Computed values

PBEsol run on Rh at the Σ11 symmetric tilt grain boundary of bcc Mo with boundary plane (332) and tilt axis [1-10], one solute atom per 0.93 nm² (remark: only its sign in r2SCAN was checked against measurements) finished: Rice-Wang change in the work of separation per solute atom (negative if embrittling) (solute at its most stable site on either fracture surface) = 0.33 eV
PBEsol run on C at the Σ11 (332)[1-10] symmetric tilt grain boundary in bcc W, one solute atom per 0.94 nm² (remark: only its sign in r2SCAN was checked against measurements) finished: Rice-Wang change in the work of separation per solute atom (negative if embrittling) (solute at its most stable site on either fracture surface) = 0.80 eV
r2SCAN run on hcp Ru (21-31) twin boundary, Ag segregant, one solute atom per 0.93 nm² (remark: only its sign was checked against measurements; the host has moments that may be an artifact) finished: Rice-Wang change in the work of separation per solute atom (negative if embrittling) (solute at its most stable site on either fracture surface) = -1.63 eV, change in the work of separation per area (solute at its most stable site on either fracture surface) = -0.28 J/m²
PBEsol run on Bi at the Σ11 (332)[1-10] symmetric tilt grain boundary of fcc Cu, one solute atom per 1.20 nm² (remark: only its sign in r2SCAN was checked against measurements) finished: Rice-Wang change in the work of separation per solute atom (negative if embrittling) (solute at its most stable site on either fracture surface) = -1.88 eV